- Zr₂WMoN₄ in Cm, #8, -0.5% biaxial strain in the (001) plane: r2SCAN meta-GGA longest distance from Zr to its first shell of neighbours 2.314 Å, strain normal to the (001) plane 0.325 %
- FeNbSe₄ in P6̄m2, #187, -0.75% uniaxial strain along [11-20]: rev-vdW-DF2 net moment 0.24 μB per atom
- In₂AlN₂As in P3m1, #156: DFT (PBEsol) volume 17.0 Å³ per atom
- W₂NbCrN₄ in P3m1, #156: PET-OMat-S (machine-learned potential) elastic constant C44 151.3 GPa, Poisson's ratio (Hill average) 0.260, longitudinal speed of sound in a polycrystal 6.778 km/s, transverse speed of sound in a polycrystal 3.861 km/s, elastic Debye temperature 591.3 K
- ordered CdS₀.₅Se₀.₅ in R3̄m, #166: WC (remark: doubtful) density of states within about 0.2 eV of the Fermi level 0.116 states/eV per atom
- ZnTeO₄ in F4̄3m, #216: DFT (PBE) (remark: without LO-TO splitting) top optical phonon 800 cm⁻¹
- CoAgZn₂ in P4/mmm, #123, -0.5% biaxial strain in the (001) plane: PW91 (remark: doubtful) density of states within about 0.2 eV of the Fermi level 0.544 states/eV per atom
- beta-diplatinum silicide, -3% uniaxial strain along [1-100]: DFT (PBE) density of states within about 0.2 eV of the Fermi level 0.195 states/eV per atom
- zinc-blende ZnS in F-43m: WC calculated smallest direct gap 1.851 eV [measured: band gap 3.7 eV (sphalerite, 0 K)]
- ordered AlAs₀.₅Sb₀.₅ in R3m, #160: optB88-vdW hole mass (harmonic mean over directions) 0.192 m_e, shear modulus (Hill average) 34.71 GPa, Young's modulus (Hill average) 86.17 GPa, elastic constant C11 106.6 GPa, elastic constant C12 31.79 GPa
- ordered CdS₀.₆Se₀.₄ in Cm, #8, +3% biaxial strain in the (001) plane, other dimensions held: DFT (PBE) mean electron mass 0.08 electron masses
- Mo4MnFeB4 in P4/m, +2% biaxial strain in the (001) plane: DFT (PBEsol) strain normal to the (001) plane -1.585 %
- beta-indium monoselenide in P6₃/mmc, #194: vdW-DF-cx volume 29.6 Å³ per atom
- InGa₂Al₃N₆ in Pm, #6: DFT-LDA (remark: doubtful: it includes the strain energy of another functional's geometry) energy of formation -1.07 eV per atom
- ordered TiSe₀.₇₅Te₁.₂₅ in Pm, #6: rev-vdW-DF2 calculated band gap 0.00 eV
- ordered Ge₀.₂Si₀.₈C in R3m, #160: SCAN (remark: doubtful: it includes the strain energy of another functional's geometry) energy of formation 0.57 eV per atom
- Co₃NiSi₈ in R3̄m, #166: PET-OMAD-S (machine-learned potential) volume 12.6 Å³ per atom
- Fe2PBi in P-6m2: DFT (PBEsol) calculated band gap 0.00 eV
- fluorite calcium fluoride, -1% biaxial strain in the (001) plane: DFT (PBE) (remark: doubtful: it includes the strain energy of another functional's geometry) energy relative to the unstrained cell 6.191 meV/atom
- FeNi₃B₃ in Cc, #9, -0.8% biaxial strain in the (001) plane: DFT (PBE) lattice constant a 6.322 Å, lattice constant b 4.876 Å, lattice constant c 7.846 Å, density 7.413 g/cm³, mean distance to the nearest neighbour 1.982 Å, shortest distance from Fe to its first shell of neighbours 2.041 Å
- antiperovskite Fe₃RhN in Pm3̄m, #221: DFT (PBE) volume 11.3 Å³ per atom
- Fe₃Co in Cmmm, #65: WC density of states within about 0.2 eV of the Fermi level 0.948 states/eV per atom, mean Fermi velocity 3.145 10⁵ m/s, spin polarisation near the Fermi level -1.18 %, largest spin moment on one atom 2.394 μB
- tantalum arsenide (TaAs) in P6₃/mmc, #194: DFT (PBEsol) (remark: doubtful: it includes the strain energy of another functional's geometry) energy of formation -0.50 eV per atom
- Cr3Si-type V₃Pt: DFT (PBEsol) density of states within about 0.2 eV of the Fermi level 1.393 states/eV per atom